{"formula": "AlB2-type NbB2", "xc": "MACE-MPA-0 (machine-learned potential)", "formation energy [eV atom⁻¹]": -0.74, "experiment": "formation enthalpy -246.9 kJ/mol, or -0.853 eV/atom (hexagonal)"}
{"formula": "Li3Ge (lithium germanide)", "sg": "Fm-3m", "xc": "r²SCAN+D3(BJ)", "volume [Å^3/atom]": 14.5}
{"formula": "Hg6S2Se3Te", "sg": "P3m1", "xc": "Stillinger-Weber (force field)", "minimum optical phonon frequency ω_min at the Γ point (imaginary modes negative) [cm-1]": 21.73}
{"formula": "Rb3Co2Ta3O12 (rubidium cobalt tantalum oxide)", "sg": "P-62m", "xc": "r2SCAN", "net magnetization [μB/atom]": 0.00}
{"formula": "SiO2", "sg": "P41212", "case": "at 4 GPa", "xc": "r2SCAN", "crystallographic density Dx [g/cm3]": 2.759, "mean NN distance [angstrom]": 1.610, "closest interatomic contact involving silicon [angstrom]": 1.610, "experiment": "SiO2 (cristobalite, P41212) at ambient pressure: density 2.26 g/cm³ (X-ray density, phase in fly ash sintered at 1200 C, X-ray diffraction)"}
{"formula": "Hf4N4Cl3Br", "case": "sheet", "xc": "PBEsol", "remark": "doubtful", "ionization potential (IP) [eV]": 6.17}
{"formula": "Ni2Al", "sg": "P-3m1", "xc": "AM05", "density of states N(E) averaged over approximately EF ± 0.2 eV [states/eV per atom]": 0.575}
{"formula": "Ba2LaNbO6 (barium lanthanum niobium oxide)", "sg": "C2/m", "case": "-2.4% (001) biaxial strain", "xc": "PW91", "average electron effective mass [m_0]": 0.81}
{"formula": "FeCoPdNi", "sg": "Pmmm", "case": "+1.2% shear strain between [001] and [100]", "xc": "PBE", "calculated E_gap [eV]": 0.00}
{"formula": "vacancy-ordered double perovskite Cs2SnCl6", "case": "-1% (001) biaxial strain", "xc": "PBE", "strain energy [meV atom⁻¹]": 0.479, "average of the two in-plane principal stresses (tension taken as positive) [GPa]": -0.148}
{"formula": "InGaSb2", "sg": "P3m1", "case": "-3.6% uniaxial strain along [11-20], other dimensions held", "xc": "LDA", "strain energy [meV atom⁻¹]": 11.24, "uniaxial stress (tension positive) [GPa]": -3.411}
{"formula": "Ta4MoS10", "case": "sheet, +1.6% biaxial strain in its plane", "xc": "PBE", "work function [eV]": 5.93}
{"formula": "RuPt2Ni intermetallic", "sg": "P4/mmm", "case": "uniaxially strained by -3.6% along [110]", "xc": "PBE", "remark": "without LO-TO splitting", "highest-frequency Γ mode without LO–TO splitting [cm-1]": 224}
{"formula": "Pb2ZnF6", "sg": "I4/mmm", "case": "at 7.5 GPa", "xc": "rVV10", "lattice parameter a [angstrom]": 3.961, "c [angstrom]": 14.99, "crystallographic density Dx [g/cm3]": 8.382, "mean NN distance [angstrom]": 2.197, "shortest Zn nearest-neighbour distance [angstrom]": 1.981, "longest Zn–neighbour distance in the first coordination sphere [angstrom]": 1.982}
{"formula": "TiSi3O8", "sg": "R-3m", "case": "R3m order with 12% unlike pairs", "xc": "rigid-ion Morse (force field)", "volume [Å^3/atom]": 18.4}
{"formula": "ScInGa2O6 (scandium indium gallium oxide)", "sg": "P3m1", "xc": "SevenNet-0 (machine-learned potential)", "remark": "without LO-TO splitting", "highest-frequency Γ mode without LO–TO splitting [cm-1]": 659}